rMS-RPBEl predicts that Pt2SeS3 (P-3m1, No. 164) (remark: doubtful: it includes the strain energy of another functional's geometry) has a ΔE_mix vs. P-3m1 PtSe2 and P-3m1 PtS2 of 0.432 meV per atom.